[DFT-HSE06] orthorhombic CdSnAsP [I2_12_12_1] (remark: doubtful: it includes the strain energy of another functional's geometry): mixing energy relative to CdSnAs2 and CdSnP2 in the I-42d structure = 4.972 meV atom⁻¹